Within r2SCAN+rVV10, WTaS₃Te (space group No. 156) is found to have a density of states within about 0.2 eV of the Fermi level of 0.462 states/eV per atom.